Q: What does DFT (LDA) give for beta-Li3N (space group P63/mmc) (+3% shear strain between [11-20] and [1-100])?
A: The conduction-band effective mass is 0.32 m_e.

Task: estimate the DFT-r2SCAN result for Pb2SnTi3O9 (space group Cmmm) (remark: doubtful).
Answer: conduction-band effective mass 0.71 m_e

Task: estimate the rVV10 result for C30H12S4 (space group P-1) (remark: doubtful).
Answer: conduction-band effective mass 2.08 m_e

Task: estimate the DFT (LDA) result for MnMgTeO6 (space group P312) (pressure: 2 GPa) (remark: not the ground state).
Answer: conduction-band effective mass 0.89 m_e